Task: estimate the r²SCAN result for the (110) facet of ScY<sub>2</sub>Mg<sub>3</sub> (space group P4/mmm, no. 123) (5.2 Å thick).
Answer: work function φ 3.50 eV

Task: estimate the r²SCAN result for the (110) facet of InCuRhNb (space group F-43m, no. 216) (4.4 Å thick).
Answer: mean nearest-neighbour distance 2.614 Å, geometric slab thickness excluding atomic radii 2.857 Å and minimum atomic pair distance r<sub>min</sub> 2.463 Å

Q: What does HSEsol give for AgZn4 (space group C2/m)?
A: The DOS near E<sub>F</sub> (about ±0.2 eV) is 0.221 states/eV per atom.

Q: What does SOGGA give for a neutral Li interstitial in TaSi3C4 (space group Amm2) (32-atom cell, from the pure elements) (remark: doubtful: it includes the strain energy of another functional's geometry)?
A: The defect formation energy is 0.97 eV.

Task: estimate the TM result for Al<sub>4</sub>BN<sub>2</sub>As<sub>3</sub> (space group Cm, no. 8).
Answer: DOS near E<sub>F</sub> (about ±0.4 eV) 0.149 states/eV per atom

Q: What does PET-OMat-S (machine-learned potential) give for TlSe-type In<sub>0.5</sub>Ga<sub>0.5</sub>Se?
A: The cell volume per atom is 26.8 A^3/atom.

Task: estimate the HSE result for vanadium on the Ta site (site 2 of 2) in Ta<sub>4</sub>SrO<sub>11</sub> (space group P6<sub>3</sub>22, no. 182) (1 of 8 replaced).
Answer: calculated max. energy gap near E<sub>F</sub> 3.817 eV and calculated ε(lowest unoccupied) − ε(highest occupied) 3.817 eV

Q: What does PBEsol+DMFT give for the (101) facet of CoHf<sub>4</sub>P (space group P4/mcc, no. 124) (4.0 Å thick)?
A: The max. long-lived d moment (PM state) is 0.089 Bohr magnetons, the largest unscreened (instantaneous) d-shell local moment is 1.433 Bohr magnetons and the quasi-particle mass in units of the bare band mass is 1.042.